According to r²SCAN+rVV10, Si₂C₃ in R3m (under an applied pressure of 6 GPa) has a change in volume of -7.577 %.

According to r2SCAN, ordered PbTi₀.₅Hf₀.₅O₃ in P4/mmm (under an applied pressure of 2 GPa) has a change in volume of -1.042 %.

At the PBEsol level, ordered PbSe₀.₅Te₀.₅ in R3̄m (under an applied pressure of 0.5 GPa) shows a change in volume of -0.992 %.

At the PBEsol level, K2Br3 in R-3c (at 4 GPa) shows a change in volume of -20.27 %.

According to PBE, CoNiTe₂ in P3̄m1 (under an applied pressure of 5 GPa) has a change in volume of -4.123 %.

At the PBEsol level, ordered Ca₀.₅Sr₀.₅SnO₃ in P4/mmm (under an applied pressure of 6 GPa) shows a change in volume of -3.396 %.

At the r²SCAN+D3(BJ) level, ordered Ga₀.₇₅Al₀.₂₅Te₀.₁₂₅Se₀.₈₇₅ in P3m1 (under an applied pressure of 8 GPa) shows a change in volume of -14.31 %.

At the r2SCAN level, CsLiCoF₄ in P4/mmm (under an applied pressure of 3 GPa) shows a change in volume of -6.524 %.

According to PBE, Te₂MoO₉ in P4/mmm (under an applied pressure of 7.5 GPa) has a change in volume of -4.147 %.

According to rev-vdW-DF2, In₂Al₄N₅Sb in P3m1 (under an applied pressure of 2 GPa) has a change in volume of -2.136 %.

According to PBEsol, Si₅C₃Ge₂ in R3m (under an applied pressure of 2.5 GPa) has a change in volume of -1.912 %.

According to PBE, ScAl3O6 in P-3m1 (at 4 GPa) has a change in volume of -1.891 %.